First-principles data

Calculations on the recoil ejection of O from the surface of bare monoclinic WO3(001) (kick along the outward normal to the O atom, which has 1 O-W bond to the surface and is outermost, 1.08 nm² cell at 0 K, one trajectory after a recoil of 8.301 eV) with r²SCAN molecular dynamics yield a maximum attractive force on the departing O atom of 8.26 eV/Å, an upward shift of the oxygen atom where the force is largest of 0.44 Å, an emission angle with respect to the normal at the moment the oxygen escapes the surface of 18 degrees, a surface-parallel component of the O kinetic energy at escape of 0.04 eV, a slab kinetic energy at the moment of O escape of 0.62 eV and a maximum slab-atom displacement d_max as the O clears the surface of 0.49 Å.